{"compound": "a-InGaZnO4", "system": "O atom (bonded to 1 In, 1 Ga and 1 Zn; 3.39 Å from the defect) at interstitial H (charge -1; as a hydroxyl; nearest metals Ga at 2.2 Å, Ga at 2.5 Å, Ga at 2.7 Å, Zn at 2.8 Å and In at 3.0 Å)", "method": "r2SCAN", "remark": "such values missed their lab check; a learned potential made the glass; metals trap two of the electrons, and in HSE06 such forms are almost never as stable as charge +1; includes a lasting rearrangement of the glass; the sign means little, as η is near 1", "C_Q(¹⁷O) [MHz]": 2.68, "quadrupolar asymmetry": 0.98}